Computed values

According to HSE06, Ir_Si in zinc-blende Si0.5Ge0.5 (ordered-alloy cell, N↑ − N↓ equivalent to 0 μB with defect charge +1 and 1 μB with defect charge 0) (remark: such values missed their lab check) has a relaxation energy (charge +1, from the geometry of charge 0) of 0.13 eV, a Huang Rhys factor (charge +1, from the geometry of charge 0) of 9.9, an effective phonon energy (charge +1, along the +1/0 configuration coordinate) of 13 meV, a relaxation energy (charge 0, from the geometry of charge +1) of 0.12 eV, a Huang Rhys factor (charge 0, from the geometry of charge +1) of 9.7 and an effective phonon energy (charge 0, along the +1/0 configuration coordinate) of 13 meV.
At the rev-vdW-DF2//r²SCAN+rVV10 level, the reaction O-H* + GaBr3 → O-GaBr2* + HBr (first ligand exchange) on hydroxylated β-Ga2O3(010), with 5.8 terminal OH and 5.8 bridging OH per nm² (1.37 nm² cell) (remark: r2SCAN+rVV10 missed its lab check on barriers; a lower path may exist; the path ends above the lowest product, and the step's own rise may be far lower; the saddle may be that of another motion) shows an overall barrier (largest rise from any state to a later one, desorption included) of 1.16 eV.
According to r²SCAN+rVV10, Nb_Te in free-standing monolayer 2H-MoTe2 (remark: a lower bound, as the guest's own compounds aren't counted; not checked against measurements) has a formation energy when neutral (Mo-rich, with Nb from bcc Nb) of 2.91 eV and a formation energy when neutral (Te-rich, with Nb from bcc Nb) of 3.24 eV.
At the r²SCAN on HSE06 geometries level, Ta_Al in 2H-aluminium nitride (charge -1, spin 3/2, about Cs symmetry, nucleus: Ta with 5 N at 2.08 to 2.79 Å, part of the defect and with the most spin) (remark: sensitive to the k-mesh) shows a net spin on the atom (in its Voronoi cell) of 1.617 electrons.
According to DD-RSH-CAM, Ag_i in zircon (ZrSiO4) (remark: a lower state may be missing; the carriers may be the host's own; this method missed its lab check on levels) has a zero phonon line (electron capture at charge +2) of 5.86 eV, a relaxation energy (electron capture at charge +2) of 1.21 eV, a mean phonon energy (electron capture at charge +2) of 77 meV, a classical barrier to nonradiative capture (electron capture at charge +2) of 4.49 eV, an emission peak if radiative (electron capture at charge +2) of 4.65 eV and an emission width at 300 K (electron capture at charge +2) of 0.75 eV.
At the HSE06-D3(BJ) on r²SCAN+rVV10 geometries level, a bilayer of ZrSSe (Se-Zr-S from the bottom) on HfSe2 in AbC BaC stacking (sites lettered from the bottom, anions in capitals, strained to a common lattice) (remark: not checked against measurements) shows an electrostatic potential step (vacuum above minus below) of -14.2 mV.
At the r²SCAN+rVV10 level, the reaction Y-O + H2 → Y-H + H-O of one molecule with one Y-O bond in Y2O3 with an amorphous structure (one bond chosen for a low-lying TS, d(Y–O) = 2.29 Å, ∠Y–O–Y = 104° and 151° from this bond, 6 O on the attacked Y, 3 Y on the leaving O) (remark: this method missed its lab check on reaction energies; a learned potential made the glass; other bonds change too; the search is unsure in glasses with a metal; the attacked bond doesn't fully break) shows a free energy of reaction (each gas at 1 bar, 25 °C) of 0.47 eV, a free energy of reaction (each gas at 1 bar, 400 °C) of 0.97 eV and a free energy of reaction (each gas at 1 bar, 900 °C) of 1.64 eV.
According to ωB97M-V/SMD//B3LYP-D4, the aqueous cleavage of the Si-O bond of Si(OH)-O at a corner of the cage Si4O6, whose other corners bear H (a cluster model of SiO2) by water (helped by H3PO4) (plus 3 explicit H2O, etchant conc. 1 M, proceeding associatively) (remark: this method missed its lab check) has a Gibbs energy of the reactant complex relative to the separated reactants (25 °C) of 22.3 kJ/mol, a Gibbs energy of the first transition state relative to the separated reactants (Si-O forms, 25 °C) of 48.1 kJ/mol, a Gibbs energy of the intermediate relative to the separated reactants (adduct, 25 °C) of 41.0 kJ/mol, a Gibbs energy of the second transition state relative to the separated reactants (Si-O breaks and 2 H transfers, 25 °C) of 63.0 kJ/mol and a Gibbs energy of the product complex relative to the separated reactants (25 °C) of -34.9 kJ/mol.
According to r²SCAN on r²SCAN+rVV10 geometries, a Ru atom (in C5H5Ru; bonded to 5 C, and to 4 Ta of the surface) of the adsorbed product of the step RuCp2 → Ru(C5H5)* + C5H5* on clean Ta(110) surface (surface concentration Γ = 0.81 nm⁻²) (remark: the product may have lower forms) has a Bader charge of Ru (ground state) of -0.71 e, a Bader charge of Ru (with the core hole, counting its charge) of -0.86 e and an adsorbate's gain of Bader electrons with the core hole (which overstates the charge transfer) of 1.09.
At the r2SCAN level, cobalt monosilicide [#198] (B20 structure, shear plane (001), shear direction [100], other stress components held at zero) shows a distance between the Co-Co neighbours that the load stretches most (at 17.5% shear strain) of 3.032 Å, a distance between the Co-Co neighbours that the load stretches most (at 18.6% shear strain) of 3.073 Å, a distance between the Co-Co neighbours that the load stretches most (at 19.2% shear strain) of 3.098 Å, a distance between the Co-Co neighbours that the load stretches most (at 20.1% shear strain) of 3.135 Å and a distance between the Co-Co neighbours that the load stretches most (at 21% shear strain) of 3.191 Å.
At the r²SCAN+rVV10 level, rock salt GaN with Sr on 4.17% of the cation sites and Sn on 4.17% of the cation sites (stress-free, one quasi-random Ga44Sr2Sn2N48 cell) shows an effective coordination number of Ga of 5.7, a mean bond length of Ga of 2.111 Å, an effective coordination number of Sn of 6.0, a mean bond length of Sn of 2.173 Å, an effective coordination number of Sr of 6.0 and a mean bond length of Sr of 2.389 Å.
According to r²SCAN+rVV10, hydroxylated monoclinic ZrO2(001), with 7.5 bridging OH per nm², after adsorbing 0.9 HCl per nm² (1.07 nm² cell) has a mean Bader charge before the modification (surface O bonded to 1 H of the added atoms) of -1.25 e, a mean Bader charge after the modification (surface O bonded to 1 H of the added atoms) of -1.30 e, a mean length of the intact back bonds to Zr before the modification (surface O bonded to 1 H of the added atoms) of 1.991 Å and a mean length of the intact back bonds to Zr after the modification (surface O bonded to 1 H of the added atoms) of 2.236 Å.
According to r2SCAN, a Zn atom (with a share of the trapped electrons; neighbours O at 2.01, 2.07 and 2.07 Å; nearest metal Ga at 2.40 Å; 1.41 Å from the defect) at an O vacancy with one H 3.6 Å away (charge -1; as H on metal; the missing O was bonded to 2 In and 1 Zn; the metals nearest to the vacant site are Zn at 1.4 Å, Ga at 1.5 Å, In at 2.4 Å, Zn at 2.9 Å and Zn at 3.5 Å) in amorphous InGaZnO4 (cooled at 3 K/ps) (remark: not checked against measurements; a learned potential made the glass; metals trap two of the electrons, and in HSE06 such forms are almost never as stable as charge +1; without the cell's charged background, about 0.2 eV higher per unit of positive charge; with the core hole its sign may differ) has an initial-state Zn 1s binding-energy shift (relative to its element's mean in the defect-free film) of 0.53 eV and an initial-state Zn 1s binding-energy shift (relative to the same atom without the defect) of 0.44 eV.
According to r2SCAN, Hg on Ga's site in zinc-blende GaAs [F-43m] (in its lowest form at each charge) has a relaxation volume (charge -1, Fermi level at the valence band top) of 9.7 Å³, a relaxation volume (charge -1, Fermi level at the conduction band bottom) of -8.0 Å³, a slope of the formation energy with tensile biaxial strain in the (001) plane (charge -1, Fermi level at the valence band top) of -50 meV/% and a slope of the formation energy with tensile strain under uniaxial stress along [110] (charge -1, Fermi level at the valence band top) of -25 meV/%.
At the r2SCAN level, Sb at the Σ11 symmetric tilt grain boundary of bcc Mo with boundary plane (332) and tilt axis [1-10] (solute swapped for a Mo atom 1.9 Å from the plane of the boundary, one per 0.93 nm² of boundary area) (remark: this method missed its lab check) shows a segregation energy from a substitutional site in bulk Mo (negative if bound) of -0.43 eV.
At the ωB97M-V//ωB97X-D3(BJ) level, the product complex of the gas-phase ligand exchange Ir(acac)(cod) + AlI3 → Ir(cod)I + Al(acac)I2 (singlet; acac: acetylacetonate, cod: 1,5-cyclooctadiene) (remark: not checked against measurements) shows an enthalpy at 298 K relative to the separated reactants of -249.6 kJ/mol.
At the r2SCAN level, interstitial H in a non-crystalline In-Sn-Zn mixed oxide (In:Sn:Zn = 4:1:1 by moles of metal) (O-In2Sn2 sites, averaged) (remark: a learned potential made the glass; not checked against measurements) shows an energy relative to the average O site (charge +1) of 0.58 eV.
At the r²SCAN with HSE06 band edges level, Re_Cu in cuprite (red copper oxide) (growth conditions chosen to minimise the dopant's formation energy, chemical potentials of -2.34 eV (Re) and 0 eV (Cu) referenced to the elements) (remark: not checked against measurements) shows a formation energy with Fermi level at valence band top (charge +1) of 4.26 eV, a formation energy with Fermi level at valence band top (charge 0) of 5.49 eV, a formation energy with Fermi level at valence band top (charge -1) of 7.16 eV, a formation energy with Fermi level at valence band top (charge -2) of 9.91 eV and a formation energy with Fermi level in mid gap of 5.28 eV.
At the B2GP-PLYP-D3(BJ)//ωB97X-D3(BJ) level, the gas-phase ion-pair formation e⁻ + NiF(iPr-amd) → Ni(iPr-amd)⁺ + F⁻ + e⁻ (iPr-amd: N,N'-diisopropylacetamidinato) (remark: not checked against measurements) shows a thermochemical threshold energy at 0 K of 7.53 eV.
At the RPBE level, Ir/V(110), single adatom at a close-packed step (remark: the same calculation in r2SCAN+rVV10 missed its lab check on metal adatoms; the program warned about an electronic state) shows an adsorption energy at the step's foot, from the free atom (negative if bound) of -7.827 eV.
At the r²SCAN+rVV10 level, ZB AlN containing 8.33% indium and 8.33% lutetium (cation basis) (zero stress, one Al40In4Lu4N48 special quasirandom structure (SQS)) (remark: not checked against measurements) shows an energy relative to the wurtzite phase of 51.2 meV per formula unit.
At the ωB97M-V//ωB97X-D3(BJ) level, the gas-phase dissociative ionization e⁻ + YCl3(py) → YCl3⁺ + pyridine + 2 e⁻ (py: pyridine) (remark: not checked against measurements) shows a thermochemical threshold energy at 0 K of 12.23 eV.
At the RPBE level, an ordered alloy formed by replacing 1 out of every 8 In atoms with B in indium monophosphide [#216] (neutral In7BP8 supercell, space group F-43m) shows a mean lattice constant a (of the host's cell) of 5.847 Å.
According to HSE06 on r²SCAN geometries, Zn-site-doped ZnSe (F-43m) with 6.9×10²⁰ Li atoms per cm³ (3.12% of that sublattice) (neutral dopants in a periodic supercell, undoped r2SCAN lattice parameters, without SOC) (remark: not checked against measurements) has a Fermi level below the valence band edge (undoped host with as many holes in jellium) of 0.151 eV.
At the HSE06 on r²SCAN geometries level, an O atom (bonded to 1 In and 2 Ga at 1.82 to 2.11 Å) in a-InGaZnO (In:Ga:Zn = 3:2:1) (pristine, quenched model 4) (remark: such values missed their lab check; a learned potential made the glass) shows a quadrupole coupling C_Q of ¹⁷O of 3.84 MHz.
According to LAK on r²SCAN+rVV10 geometries, 2H-stacked WS2 (P63/mmc) in which nitrogen substitutes for 1% of the sulfur atoms (impurity density 3.7×10²⁰ cm⁻³) (bulk layered compound, periodic impurities in the neutral charge state, lattice vectors from r2SCAN+rVV10 before doping, SOC off) (remark: the same calculation in HSE06 missed its lab check) has an optical effective mass along c (undoped host with as many holes in rigid bands) of 0.753 m_e and an optical effective mass perpendicular to c (undoped host with as many holes in rigid bands) of 0.665 m_e.
At the LAK on r²SCAN geometries level, an H atom (neighbours Zn at 1.71 Å (which has 3 O), Zn at 1.74 Å (3 O), Zn at 2.03 Å (3 O); nearest O at 2.66 and 2.83 Å) at an O vacancy holding two H (charge +2; as one H on metal and a hydroxyl; the missing O was bonded to 4 Zn; nearest metals Zn at 1.9 Å, Zn at 1.9 Å, Zn at 2.0 Å, Zn at 2.0 Å and Ga at 3.6 Å) in a-InGaZnO (In:Ga:Zn = 5:1:6) (remark: such values missed their lab check, which had only other elements; a learned potential made the glass; the sign means little, as η is near 1) shows a quadrupole coupling C_Q of ²H of 0.041 MHz and a field-gradient asymmetry η of 0.96.
According to ωB97M-V//ωB97X-D3(BJ), the gas-phase dissociation Ru(CO)4(py)⁺ → Ru(CO)3(py)⁺ + CO (py: pyridine) (remark: not checked against measurements; far from the other functionals) has a dissociation energy at 0 K of 0.91 eV.
According to r²SCAN+rVV10 on rev-vdW-DF2 geometries, an ordered monolayer of the carboxylic acid C7H6O2 (R-COOH → RCOO* + ½ H2, R = phenyl) on bare WC(0001), ending in W (3.9 molecules/nm², 2 per cell) (remark: not checked against measurements) has a work function of the uncoated surface of 5.15 eV.
According to PBEsol, La at the coincidence interface of Mo(001) with TiN(001) (one solute atom per 0.79 nm², matched at 8:9 surface cells, rotated by 45°, TiN strained by -0.7% and -0.7%) (remark: not checked against measurements; an idealized interface, with no sites tried inside the TiN) has a segregation energy from a substitutional site in bulk Mo (negative if bound) (most stable site) of -2.99 eV.
At the r2SCAN level, vacancy-mediated sodium diffusion in iridium(IV) oxide [#136] (replacing iridium, with an iridium-site vacancy as its partner) (remark: a structure wasn't relaxed in its final electronic state) shows a Bader charge of Na (at the transition state) of 0.86 e, a magnetic moment of Na (at the transition state) of 0 μB, a relaxation volume (at the transition state) of 3.6 Å³ and a shortest Na-O distance (at the transition state) of 2.01 Å.
At the LAK on r²SCAN geometries level, GaN (space group P63mc) doped with 2.7×10²¹ cm⁻³ Zr (6.25% of the Ga sublattice) (neutral dopants in a periodic supercell, undoped r2SCAN lattice parameters, without SOC) (remark: not checked against measurements; dopant states pin the Fermi level, so the carrier count is an estimate) shows a mean energy of the lowest majority-spin Zr d level in the conduction band (above the valence band edge) of 4.28 eV, a bottom of the lowest majority-spin Zr d level in the conduction band (above the valence band edge) of 4.15 eV, a top of the lowest majority-spin Zr d level in the conduction band (above the valence band edge) of 4.37 eV, a filling of the lowest majority-spin Zr d level in the conduction band of 32 % and a share on Zr of the lowest majority-spin Zr d level in the conduction band of 68 %.